cubic Cs₂SrPbF₆ in Fm3̄m, cubic / PET-MAD-S 1.6 (machine-learned potential) / mean atomic volume 22.1 A^3/atom
orthorhombic GeAsSe in Pnna, orthorhombic, atomically thin sheet, 2L / rev-vdW-DF2 / computed electronic band gap 1.60 eV
moissanite-6H (SiC), N_C defect (site 2 of 3), N doping level: 16.7% / PBE / lattice parameter along the a axis 3.094 Å / c-axis lattice parameter 15.00 Å / average distance from the dopant site to its 4 nearest neighbors 1.881 Å / ΔV/V (per-atom volumes) -1.258 %
Au4CuAgSn6 in P3m1 / MACE-MPA-0 (machine-learned potential) / polycrystalline shear wave velocity 1.225 km s⁻¹ / Debye temperature from elastic constants 144.7 K